DFT results

Within DFT (PBEsol), the (110) surface of Mg3RhCu2 (space group P4/mmm) (4.4 Å film) is found to have an E_surf of 1.22 J/m^2. The (11-20) surface of Bi2AsS (space group R-3m) (6.0 Å film) was studied in DFT (LDA), where its E_surf equals 0.64 J/m^2. Within hybrid DFT (HSE06), orthorhombic Nb5Ru6Pd(001) (space group Immm) (slab thickness = 19.1 Å) (remark: doubtful: it includes the strain energy of another functional's geometry) is found to have an E_surf of 2.79 J/m^2. The (001) surface of Au2Ag3 (space group Immm) (7.2 Å film) was studied in MACE-MPA-0 (machine-learned potential), where its E_surf equals 0.83 J/m^2.